At the r²SCAN level, In2Ga2SbAs3 (C2) shows a highest zone-centre vibration of the computed cell of 249.7 cm⁻¹ and an energy of mixing from InGaAs2 and InGaSb2 in the I-42d structure of 16.37 meV/atom.

According to PET-OMat-S (machine-learned potential), Pd3Se2 (R32) has a highest zone-centre vibration of the computed cell of 202.0 cm⁻¹.